First-principles data

When a V_O centre in the near-interface region of Al2O3 on cation-terminated In0.5Ga0.5As(001) (0.8 Å into the amorphous Al2O3 from interface 2, the lower cation-terminated (001) face of In0.5Ga0.5As against Al2O3, at a site bonded to 1 Al + 1 Ga + 1 In) is calculated with TASK (remark: one site in one model; shallow levels aren't counted; includes a wider rearrangement of the stack), the equilibrium charge state with E_F = E_VBM of In0.5Ga0.5As is 0.00 e and the lowest-energy charge state with the Fermi level at the In0.5Ga0.5As CBM is -1 e.